Pd4InGaAl4 in C2/m, -3% uniaxial strain along [001], other dimensions held | HSE | calculated energy gap 0.00 eV
Ti2Pt2GeSi in R3m, #160, -2.25% strain along [0001], no Poisson relaxation | HSE | calculated energy gap 1.60 eV
Ba2RuZnO6 in Fm-3m | HSE (remark: not the ground state; doubtful) | calculated energy gap 0.55 eV
AgIn2PSe2 in I-4m2, +1% biaxial strain in the (001) plane, other dimensions held | r²SCAN | calculated energy gap 0.28 eV
Zr2Zn in C2/m, #12, same cell size and shape as Zr2Au | r2SCAN+SOC | calculated energy gap 0.00 eV
RbNaMg2As2 in P4mm, #99 | B1WC | calculated energy gap 1.59 eV
KMg4P3 in P4/mmm, #123 | HSE | calculated energy gap 1.84 eV
TaMo5 in Cmmm, #65, -1% (001) biaxial strain | HSE | calculated energy gap 0.00 eV
BaAl2SiSe6 in P1, #1, +2.4% (010) biaxial strain | evGW0@PBEsol | calculated energy gap 3.84 eV
K2PtTe2 in Immm, #71 | CAM-B3LYP | calculated energy gap 4.18 eV
SrCaNBr in P-3m1 | rev-vdW-DF2 | calculated energy gap 2.04 eV
KNaAg2Te2 in P-3m1, #164 | HSE | calculated energy gap 1.31 eV
cinnabar-type mercury(II) telluride, under +1.2% shear between [11-20] and [0001] | TASK | calculated energy gap 1.34 eV; vs observed: unstrained HgTe (F-43m): band gap 0.0 eV (300 K)
HfTiOS in R3m | LDA | calculated energy gap 0.00 eV
CdZn3S3Se in R3m, #160 | LDA | calculated energy gap 1.12 eV
H4SnNBr3 in R3, #146 | sX-LDA | calculated energy gap 1.42 eV